1. Ni3Si (Pm-3m, cubic), (110) biaxial strain, ε = +2%: MS2 density of states N(E) averaged over approximately EF ± 0.2 eV 0.573 states/eV per atom, Fermi velocity averaged over the Fermi surface 1.659 10⁵ m/s, E(ε) − E(0) 11.98 meV atom⁻¹, mean in-plane normal stress in the tension-positive convention 8.989 GPa